First-principles data

| Crystal | Space group | Method | Remark | Magnetic moment per atom [μB per atom] |
|---|---|---|---|---|
| LiOH | Ama2 | HSE06 | - | 0.0 |
| Mg<sub>3</sub>Cd<sub>5</sub>B<sub>4</sub> | P-6m2, No. 187 | r²SCAN | - | 0.0 |
| RbScO<sub>2</sub> | P-6m2, No. 187 | HSE06 | - | 0.0 |
| Co<sub>2</sub>PdPt<sub>4</sub>Cu | P4mm, No. 99 | r²SCAN | the magnetic order is undecided | 0.7 |
| gamma-CsPbCl<sub>3</sub> | - | PBE | - | 0.0 |
| Nb4Co7Ga2Ge2 | Fmm2 | r²SCAN | - | 0.5 |
| Y<sub>3</sub>Sc<sub>2</sub>Al<sub>5</sub>B<sub>20</sub> | C2/m, No. 12 | r²SCAN | - | 0.0 |
| Ra<sub>2</sub>AcSbO<sub>6</sub> | I4/m, No. 87 | PBEsol | - | 0.0 |
| NiB | Cmcm, No. 63 | PBE | - | 0.0 |
| Na4SnS4 | P-421c | r²SCAN | - | 0.0 |
| LaPt2Be | Cmcm | r²SCAN | - | 0.0 |
| BiCu<sub>3</sub>S<sub>3</sub> | R3c, No. 161 | r²SCAN | - | 0.0 |
| ZrNi<sub>4</sub>B<sub>2</sub> | P4<sub>2</sub>/mnm, No. 136 | r²SCAN | - | 0.0 |
| CdTe2 | Pa-3 | r2SCAN+rVV10 | - | 0.0 |
| ThNiAl<sub>3</sub> | I4mm, No. 107 | r²SCAN | - | 0.0 |
| Cs<sub>2</sub>Mn<sub>7</sub>Sb<sub>4</sub>Te<sub>2</sub> | Cmm2, No. 35 | r2SCAN+rVV10 | the magnetic order is undecided | 0.3 |
| alpha-BBO (BaB<sub>2</sub>O<sub>4</sub>) | - | r²SCAN | - | 0.0 |
| KAlSn5 | Cmc21 | PBE | - | 0.0 |
| BaAg<sub>2</sub>SiS<sub>4</sub> | I222, No. 23 | r²SCAN | - | 0.0 |
| Mn<sub>4</sub>CoNiGe<sub>4</sub> | Pmn2<sub>1</sub>, No. 31 | r²SCAN | - | 1.5 |
| AlB2-type MgB<sub>2</sub> | P6/mmm, No. 191 | PBE | - | 0.0 |
| WOsB<sub>2</sub> | Pmc2<sub>1</sub>, No. 26 | r²SCAN | - | 0.0 |
| elpasolite Cs<sub>2</sub>NaScF<sub>6</sub> | Fm-3m, No. 225 | r²SCAN | - | 0.0 |
| OsGa2Al | P42/mnm | PBE | - | 0.0 |